First-principles data

DD-PBE0 on HSE06 geometries gives manganese substituting for titanium in rutile titanium dioxide (space group P4_2/mnm, No. 136) (charge 0, spin 3/2, about D2h symmetry, nucleus: Ti with 6 O at 1.92 to 2.00 Å, 3.56 Å from the atom with the most spin, mean of 4 alike) (remark: hardly checked against measurements for such a metal) an isotropic hyperfine parameter a for ⁴⁷Ti of -0.37 MHz and a ⁴⁷Ti anisotropic hyperfine coupling b (A∥ = a + 2b) of -0.13 MHz.